DFT results

bare Ti(0001) surface, ordered monolayer of the amine C6H7N (R-NH2 → RNH2*, R = phenyl), surface density 3.37 molecules per nm², 1 in each cell
functional: r2SCAN+rVV10 on rev-vdW-DF2 geometries
remark: not checked against measurements; r2SCAN+rVV10's magnetism here may be an artefact
substrate work function before coating: 4.63 eV

bare RuAl(110), ordered monolayer of the phosphonic acid C6H7O3P (R-PO(OH)2 → RPO3H* + ½ H2, R = phenyl), 3.19 molecules per nm², 2 per cell
functional: BEEF-vdW on rev-vdW-DF2 geometries
remark: not checked against measurements; r2SCAN+rVV10's magnetism here may be an artefact
substrate work function before coating: 4.91 eV

bare Ni(111) surface, ordered monolayer of the phosphonic acid C11H25O3P (R-PO(OH)2 → RPO3H* + ½ H2, R = undecyl), surface density 3.21 molecules per nm², 1 in each cell
functional: optB88-vdW on rev-vdW-DF2 geometries
remark: not checked against measurements; noisy by about 0.05 eV
substrate work function before coating: 5.38 eV

bare Al(111) surface, ordered monolayer of the phosphonic acid C12H27O3P (R-PO(OH)2 → RPO3* + H2, R = dodecyl), surface density 4.15 molecules per nm², 2 in each cell
functional: r2SCAN+rVV10 on rev-vdW-DF2 geometries
remark: not checked against measurements
substrate work function before coating: 4.15 eV